Calculated properties

Compound & System & Method & Remark & Distance between the attacked P and the leaving O [angstrom] & r(P_attacked–S_molecule) [angstrom] & Distance between the S of the molecule and the transferred H [angstrom] & O···H distance (leaving atom to transferred atom) [angstrom] \\
\hline
phosphosilicate glass (PSG) with P:Si = 1:8 (Si32P4O74 model) & reaction P-O + H2S → P-SH + H-O of one molecule with one P-O bond, post-reaction structure for one representative 1.55 Å bond, target P linked to 4 O, leaving-group O linked to 1 P and 1 Si at 152° to that bond & r²SCAN+rVV10 & the glass is a bond-switching model & 2.80 & 2.04 & 4.45 & 0.97 \\